W6PtAg (Pm-3) | PET-OMAD-S (machine-learned potential) | atomic volume: 15.6 Å^3/atom
phi-AgIn2 (I4/mcm) | PBEsol | ρ_0 × λ (∥ c): 9.891 10⁻¹⁶ Ω m²
RuPb4P4 (P1) | SOGGA11 | enthalpy of formation: 0.02 eV per atom
HfMo2N (Cmmm) | PET-OMat-S (machine-learned potential) (remark: without LO-TO splitting) | maximum zone-center phonon frequency (no LO-TO splitting): 550 cm-1